First-principles data

r2SCAN meta-GGA run on Tl2HfCl6 (No. 225) finished: ε_inf = 3.76